{"compound": "Al₅ScN₆", "space_group": "P31m, trigonal", "method": "GGA-PBEsol", "formation energy per atom [eV/atom]": -1.49}
{"compound": "CaZr2Ir2", "space_group": "I4/mmm", "method": "r²SCAN", "formation energy per atom [eV/atom]": -0.78}
{"compound": "InAlBAs3", "space_group": "Cm", "method": "r²SCAN", "formation energy per atom [eV/atom]": -0.21}
{"compound": "ZrSc₂O", "space_group": "Cmmm, orthorhombic", "method": "r²SCAN", "formation energy per atom [eV/atom]": -1.60}
{"compound": "Mo3WN4", "space_group": "P-6m2", "method": "RPA@r2SCAN", "formation energy per atom [eV/atom]": -0.25}
{"compound": "Tl₂PbSe₂O₈", "space_group": "R3̄m, rhombohedral", "method": "WC", "formation energy per atom [eV/atom]": -0.67}
{"compound": "NiIrGe", "space_group": "P4/nmm, tetragonal", "method": "AM05", "formation energy per atom [eV/atom]": -0.20}
{"compound": "Mg6In2N", "space_group": "P4/mmm", "method": "LDA", "formation energy per atom [eV/atom]": -0.35}
{"compound": "BiGaCdSe", "space_group": "R3m, rhombohedral", "method": "AM05", "remark": "doubtful: it includes the strain energy of another functional's geometry", "formation energy per atom [eV/atom]": -0.26}
{"compound": "Ni₂BaAs₂", "space_group": "P3̄m1, trigonal", "method": "HSE", "formation energy per atom [eV/atom]": -0.56}
{"compound": "BaBiS3", "space_group": "Imma", "method": "GGA-PBEsol", "formation energy per atom [eV/atom]": -0.92}
{"compound": "Zn₄Hg₂S₅Se", "space_group": "R3m, rhombohedral", "method": "optB88-vdW", "remark": "doubtful: it includes the strain energy of another functional's geometry", "formation energy per atom [eV/atom]": -0.63}
{"compound": "Hf₂Se₃Te", "space_group": "Cm, monoclinic", "method": "HSE06+D3(BJ)", "remark": "doubtful: it includes the strain energy of another functional's geometry", "formation energy per atom [eV/atom]": -1.38}
{"compound": "Cu₃Ag₂Ni", "space_group": "P2/m, monoclinic", "method": "r2SCAN+rVV10", "formation energy per atom [eV/atom]": 0.15}
{"compound": "Cu₃Ba₂", "space_group": "R3̄m, rhombohedral", "method": "HSE", "formation energy per atom [eV/atom]": 0.02}
{"compound": "LuCsO₂", "space_group": "P6₃/mmc, hexagonal", "method": "MACE-MPA-0 (machine-learned potential)", "formation energy per atom [eV/atom]": -2.81}
{"compound": "NbMg₄PN₆", "space_group": "Cm, monoclinic", "method": "PET-OMAD-S (machine-learned potential)", "formation energy per atom [eV/atom]": -1.05}
{"compound": "LaPd2Al", "space_group": "Pmmn", "method": "PET-OMat-S (machine-learned potential)", "formation energy per atom [eV/atom]": -0.88}
{"compound": "TlHCl₂", "space_group": "R3̄m, rhombohedral", "method": "LDA", "formation energy per atom [eV/atom]": -0.84}
{"compound": "Ti3WN2", "space_group": "Imma", "method": "LDA", "formation energy per atom [eV/atom]": -1.52}
{"compound": "HfRb₂I₆", "space_group": "R3̄, rhombohedral", "method": "r²SCAN", "remark": "doubtful: it includes the strain energy of another functional's geometry", "formation energy per atom [eV/atom]": -1.56}
{"compound": "Sr₅N₂S₂", "space_group": "C2/m, monoclinic", "method": "r²SCAN", "formation energy per atom [eV/atom]": -1.42}
{"compound": "AuSr₂LiO₄", "space_group": "P4/mmm, tetragonal", "method": "GGA-PBEsol", "formation energy per atom [eV/atom]": -1.97}
{"compound": "MgScPtZn", "space_group": "F-43m", "method": "r2SCAN+rVV10", "formation energy per atom [eV/atom]": -0.76}